Simulation summary

Crystal & Symmetry & System & Theory & Result \\
\hline
RuO2 & P42/mnm & - & HSE06 & min. optical phonon freq. at Γ (imag. as negative) 205.1 cm-1 \\
Al$_{2}$B$_{3}$P$_{4}$Sb & R3m & - & LDA & min. optical phonon freq. at Γ (imag. as negative) 77.49 cm-1 \\
Ca$_{3}$MgN & Pm$\bar{3}$m & - & HSE06 & min. optical phonon freq. at Γ (imag. as negative) 162.1 cm-1 \\
Sn$_{3}$SSe$_{5}$ & R3 & under +2.4% shear between [1$\bar{1}$00] and [11$\bar{2}$0] & MACE-MPA-0+D3(BJ) (machine-learned potential) & min. optical phonon freq. at Γ (imag. as negative) 59.65 cm-1 \\
YLiGa & P6$_{3}$/mmc & external pressure of 4 GPa & HSE06 & min. optical phonon freq. at Γ (imag. as negative) 79.38 cm-1 \\
HfZrO$_{4}$ (hafnium zirconate) & Pc & - & r2SCAN & min. optical phonon freq. at Γ (imag. as negative) 108.8 cm-1 \\
YHfRuAg & P4mm & - & HSE06 & min. optical phonon freq. at Γ (imag. as negative) 87.41 cm-1 \\
HfPt2Ni & P4/mmm & - & r2SCAN & min. optical phonon freq. at Γ (imag. as negative) 102.2 cm-1; phonon-induced electrical resistivity parallel to the basal plane at room temperature 9.893 micro-ohm cm; phonon-limited resistivity along the c axis at room temperature 8.638 micro-ohm cm; total EPC strength λ 0.043; mean free path of electrons at room temperature 82.29 nm \\
Al$_{2}$B$_{6}$N$_{5}$P$_{3}$ & P3m1 & (0001) in-plane biaxial strain of -4.5% & r2SCAN & min. optical phonon freq. at Γ (imag. as negative) 77.46 cm-1 \\
YZn$_{2}$Ga$_{2}$ & I4/mmm & external pressure of 4.5 GPa & PBEsol & min. optical phonon freq. at Γ (imag. as negative) 84.56 cm-1 \\
TeSe$_{2}$ & C2/m & +1% strain applied along the [001] axis & optPBE-vdW & min. optical phonon freq. at Γ (imag. as negative) -69.10 cm-1 \\
V2Ni2PtPd & Pmm2 & -1.5% biaxial strain in the (100) plane, other dimensions held & CHGNet 0.3.0 (machine-learned potential) & min. optical phonon freq. at Γ (imag. as negative) 39.19 cm-1 \\